| Formula | Case | Functional | Remark | Greatest height of the film's O beyond its outermost cations [Å] |
|---|---|---|---|---|
| orthorhombic (Pca2_1) ZrO2(001) ferroelectric capacitor with W(110) electrodes at zero bias | 8 cation planes thick, bcc W strained to fit the film, abrupt single-domain model, polarization counted from cubic fluorite, with 1/2 O added and 1/2 H added for each outermost cation at its top interface, polarized away from the top interface, at the interface that the polarization points away from | r²SCAN+rVV10 | not checked against measurements | 1.85 |